PBEsol gives LaAu₃O₄ (Pm3̄n) a V/N of 14.4 Å^3/atom.